Calculated properties

Formula, Symmetry, Method, Remark, Formation energy per atom [eV per atom]
Li₂Ba₂ZrSe₅, C2/m, PET-OMat-S (machine-learned potential), -, -1.61
PtRhIn₂, P4/mmm, vdW-DF3-opt1, -, -0.40
TaWRu₄Pt₂, I4/mmm, SevenNet-l3i5 (machine-learned potential), -, -0.26
GdSiO, C2/m, SevenNet-l3i5 (machine-learned potential), -, -2.21
KSbTe₂, P4mm, DFT-PBEsol, -, -0.36
AsSb3STe5, R3m, DFT-HSE06, doubtful: it includes the strain energy of another functional's geometry, -0.07
BaSrPdAg, Amm2, DFT-r2SCAN, -, -0.43
In2Ga2AlAs5, Imm2, r2SCAN+D3(BJ), -, -0.43